Calculated properties

* h-BN [P63/mmc], holes: r2SCAN + SOC Seebeck coefficient at 300 K (doping 1e+18 per cm³) 741 μV/K, Seebeck coefficient at 300 K (doping 1e+19 per cm³) 543 μV/K, Seebeck coefficient at 300 K (doping 1e+20 per cm³) 345 μV/K, Seebeck coefficient at 300 K (doping 1e+21 per cm³) 148 μV/K
* monoclinic Sr3Zn2P4 (strontium zinc phosphide) [C2/m], conduction electrons: HSE06 + SOC Seebeck coefficient at 300 K (doping 1e+18 per cm³) -472 μV/K, Seebeck coefficient at 300 K (doping 1e+19 per cm³) -296 μV/K, Seebeck coefficient at 300 K (doping 1e+20 per cm³) -111 μV/K, Seebeck coefficient at 300 K (doping 1e+21 per cm³) -14 μV/K
* fluornatrocoulsellite (AlMg3CaNa3F14), conduction electrons: r2SCAN + SOC Seebeck coefficient at 300 K (doping 1e+18 per cm³) -421 μV/K, Seebeck coefficient at 300 K (doping 1e+19 per cm³) -229 μV/K, Seebeck coefficient at 300 K (doping 1e+20 per cm³) -76 μV/K
* double perovskite HoBa2SbO6, valence-band holes: HSE06 Seebeck coefficient at 300 K (doping 1e+18 per cm³) 744 μV/K, Seebeck coefficient at 300 K (doping 1e+19 per cm³) 545 μV/K, Seebeck coefficient at 300 K (doping 1e+20 per cm³) 348 μV/K, Seebeck coefficient at 300 K (doping 1e+21 per cm³) 161 μV/K
* Ca2ZnWN4 [Pmn21], holes: r2SCAN + SOC (remark: The holes are so heavy that they may hop rather than move in bands, which the calculation assumes) Seebeck coefficient at 300 K (doping 1e+18 per cm³) 762 μV/K, Seebeck coefficient at 300 K (doping 1e+19 per cm³) 564 μV/K, Seebeck coefficient at 300 K (doping 1e+20 per cm³) 368 μV/K, Seebeck coefficient at 300 K (doping 1e+21 per cm³) 187 μV/K
* cubic Ru2NbAl intermetallic [Fm-3m], conduction electrons: r2SCAN + SOC (remark: The undoped crystal's own electrons and holes change the coefficient by 10 μV/K or more up to 10²⁰ per cm³ at 300 K, up to 10²⁰ at 600 K and up to 10²⁰ at 900 K, and the second set's often at heavier doping and lower temperature too. Those values, of which some even have their sign reversed, hang on the overlap, and on giving electrons and holes the same relaxation time. HSE06 gives these bands a gap of 0.19 eV) Seebeck coefficient at 300 K (doping 1e+18 per cm³) -1 μV/K, Seebeck coefficient at 300 K (doping 1e+19 per cm³) -3 μV/K, Seebeck coefficient at 300 K (doping 1e+20 per cm³) -20 μV/K, Seebeck coefficient at 300 K (doping 1e+21 per cm³) -23 μV/K
* Cu2CdSnTe2Se2 [Fmm2], holes: r2SCAN + SOC (remark: The undoped crystal's own electrons and holes change the coefficient by 10 μV/K or more up to 10¹⁹ per cm³ at 300 K, up to 10²⁰ at 600 K and up to 10²⁰ at 900 K, and the second set's often at heavier doping and lower temperature too. Those values, of which some even have their sign reversed, hang on the overlap, and on giving electrons and holes the same relaxation time. r2SCAN can close a real gap. HSE06 gives these bands a gap of 0.39 eV) Seebeck coefficient at 300 K (doping 1e+18 per cm³) -11 μV/K, Seebeck coefficient at 300 K (doping 1e+19 per cm³) 46 μV/K, Seebeck coefficient at 300 K (doping 1e+20 per cm³) 96 μV/K, Seebeck coefficient at 300 K (doping 1e+21 per cm³) 47 μV/K
* orthorhombic ZnSnP14 (zinc tin phosphide) [Pnma], valence-band holes: HSE06 Seebeck coefficient at 300 K (doping 1e+18 per cm³) 613 μV/K, Seebeck coefficient at 300 K (doping 1e+19 per cm³) 416 μV/K, Seebeck coefficient at 300 K (doping 1e+20 per cm³) 227 μV/K, Seebeck coefficient at 300 K (doping 1e+21 per cm³) 68 μV/K
* isokite (CaMgPO4F), conduction electrons: r2SCAN + SOC Seebeck coefficient at 300 K (doping 1e+18 per cm³) -407 μV/K, Seebeck coefficient at 300 K (doping 1e+19 per cm³) -216 μV/K, Seebeck coefficient at 300 K (doping 1e+20 per cm³) -70 μV/K
* Ga2AlTe3 [C2/m], holes: r2SCAN + SOC Seebeck coefficient at 300 K (doping 1e+18 per cm³) 500 μV/K, Seebeck coefficient at 300 K (doping 1e+19 per cm³) 305 μV/K, Seebeck coefficient at 300 K (doping 1e+20 per cm³) 127 μV/K, Seebeck coefficient at 300 K (doping 1e+21 per cm³) 27 μV/K
* Sc4In2O9 [P-3c1], holes: r2SCAN + SOC Seebeck coefficient at 300 K (doping 1e+18 per cm³) 741 μV/K, Seebeck coefficient at 300 K (doping 1e+19 per cm³) 543 μV/K, Seebeck coefficient at 300 K (doping 1e+20 per cm³) 347 μV/K, Seebeck coefficient at 300 K (doping 1e+21 per cm³) 165 μV/K
* trigonal LaAlWO6 (lanthanum aluminum tungsten oxide) [P312], valence-band holes: r2SCAN + SOC Seebeck coefficient at 300 K (doping 1e+18 per cm³) 706 μV/K, Seebeck coefficient at 300 K (doping 1e+19 per cm³) 508 μV/K, Seebeck coefficient at 300 K (doping 1e+20 per cm³) 315 μV/K, Seebeck coefficient at 300 K (doping 1e+21 per cm³) 148 μV/K
* weberite-type TaLa3O7, valence-band holes: HSE06 + SOC Seebeck coefficient at 300 K (doping 1e+18 per cm³) 616 μV/K, Seebeck coefficient at 300 K (doping 1e+19 per cm³) 418 μV/K, Seebeck coefficient at 300 K (doping 1e+20 per cm³) 224 μV/K, Seebeck coefficient at 300 K (doping 1e+21 per cm³) 73 μV/K
* monoclinic lithium tetrachlorogallate [P21/c], valence-band holes: r2SCAN + SOC (remark: The holes are so heavy that they may hop rather than move in bands, which the calculation assumes) Seebeck coefficient at 300 K (doping 1e+18 per cm³) 731 μV/K, Seebeck coefficient at 300 K (doping 1e+19 per cm³) 533 μV/K, Seebeck coefficient at 300 K (doping 1e+20 per cm³) 338 μV/K, Seebeck coefficient at 300 K (doping 1e+21 per cm³) 161 μV/K
* tetragonal La2H5 (lanthanum hydride) [I41/amd], conduction electrons: r2SCAN + SOC (remark: The undoped crystal's own electrons and holes change the coefficient by 10 μV/K or more up to 10²¹ per cm³ at 300 K, up to 10²¹ at 600 K and up to 10²¹ at 900 K, and the second set's often at heavier doping and lower temperature too. Those values hang on the overlap, and on giving electrons and holes the same relaxation time. r2SCAN can close a real gap. HSE06 gives these bands no gap) Seebeck coefficient at 300 K (doping 1e+18 per cm³) -6 μV/K, Seebeck coefficient at 300 K (doping 1e+19 per cm³) -6 μV/K, Seebeck coefficient at 300 K (doping 1e+20 per cm³) -6 μV/K, Seebeck coefficient at 300 K (doping 1e+21 per cm³) -10 μV/K
* orthorhombic Sr3ZnO4 (strontium zinc oxide) [Cmmm], conduction electrons: r2SCAN + SOC Seebeck coefficient at 300 K (doping 1e+18 per cm³) -356 μV/K, Seebeck coefficient at 300 K (doping 1e+19 per cm³) -170 μV/K, Seebeck coefficient at 300 K (doping 1e+20 per cm³) -49 μV/K
* ilmenite sodium metabismuthate [R-3], conduction electrons: r2SCAN + SOC Seebeck coefficient at 300 K (doping 1e+18 per cm³) -376 μV/K, Seebeck coefficient at 300 K (doping 1e+19 per cm³) -188 μV/K, Seebeck coefficient at 300 K (doping 1e+20 per cm³) -58 μV/K
* trigonal BaHfV2O8 (barium hafnium vanadium oxide) [P-3m1], conduction electrons: HSE06 + SOC Seebeck coefficient at 300 K (doping 1e+18 per cm³) -547 μV/K, Seebeck coefficient at 300 K (doping 1e+19 per cm³) -352 μV/K, Seebeck coefficient at 300 K (doping 1e+20 per cm³) -178 μV/K, Seebeck coefficient at 300 K (doping 1e+21 per cm³) -70 μV/K
* β-plumbous fluoride, valence-band holes: HSE06 + SOC Seebeck coefficient at 300 K (doping 1e+18 per cm³) 848 μV/K, Seebeck coefficient at 300 K (doping 1e+19 per cm³) 649 μV/K, Seebeck coefficient at 300 K (doping 1e+20 per cm³) 451 μV/K, Seebeck coefficient at 300 K (doping 1e+21 per cm³) 255 μV/K
* LiBa2GaS4 [P21/m], electrons: r2SCAN + SOC Seebeck coefficient at 300 K (doping 1e+18 per cm³) -407 μV/K, Seebeck coefficient at 300 K (doping 1e+19 per cm³) -216 μV/K, Seebeck coefficient at 300 K (doping 1e+20 per cm³) -70 μV/K
* tetragonal Sr3Ga2O6 (strontium gallium oxide) [I4/mmm], conduction electrons: HSE06 + SOC Seebeck coefficient at 300 K (doping 1e+18 per cm³) -388 μV/K, Seebeck coefficient at 300 K (doping 1e+19 per cm³) -200 μV/K, Seebeck coefficient at 300 K (doping 1e+20 per cm³) -67 μV/K
* orthorhombic BaCaAl4O8 (barium calcium aluminum oxide) [Imm2], valence-band holes: HSE06 + SOC (remark: The holes are so heavy that they may hop rather than move in bands, which the calculation assumes) Seebeck coefficient at 300 K (doping 1e+18 per cm³) 753 μV/K, Seebeck coefficient at 300 K (doping 1e+19 per cm³) 554 μV/K, Seebeck coefficient at 300 K (doping 1e+20 per cm³) 356 μV/K, Seebeck coefficient at 300 K (doping 1e+21 per cm³) 154 μV/K
* orthorhombic ordered Ba0.75Sr0.25S [Cmmm], valence-band holes: HSE06 + SOC Seebeck coefficient at 300 K (doping 1e+18 per cm³) 577 μV/K, Seebeck coefficient at 300 K (doping 1e+19 per cm³) 382 μV/K, Seebeck coefficient at 300 K (doping 1e+20 per cm³) 206 μV/K, Seebeck coefficient at 300 K (doping 1e+21 per cm³) 98 μV/K
* monoclinic aluminum orthoniobate [P2/c], conduction electrons: r2SCAN + SOC Seebeck coefficient at 300 K (doping 1e+18 per cm³) -623 μV/K, Seebeck coefficient at 300 K (doping 1e+19 per cm³) -426 μV/K, Seebeck coefficient at 300 K (doping 1e+20 per cm³) -238 μV/K, Seebeck coefficient at 300 K (doping 1e+21 per cm³) -108 μV/K